DFT (PBEsol) predicts that the band of the Zn-C stretch of CH2 bonded to C and Zn (one mode per cell) at the reacting site after the step O-SiMe3* + ZnEt2 → O-ZnEt* + SiMe3Et (earlier: SiMe3(NMe2) binds at O-H and loses NMe2 as HNMe2) on (101) surface of α-cristobalite SiO2 with 4.9 Q³ silanols/nm² (computational cell 1.6 nm² in area) (remark: not checked against measurements; the product may have lower forms; less sure, as it couples to atoms that were held) has an integrated IR absorption intensity per cell, polarised along the surface normal of 15 km/mol. r²SCAN+rVV10 gives the band of the Ge-H stretch of GeH bonded to Ge and two Si (one mode per cell) at the reacting site after the step Si2H6(g) → Si2H5* + H* (at two bonded surface atoms (bare Ge and bare Ge)) on Si(110) slab with H atoms on the remaining surface sites (computational cell 1.3 nm² in area) (remark: not checked against measurements; the product may have lower forms) an integrated IR absorption intensity per cell, polarised along the surface normal of 9.8 km/mol.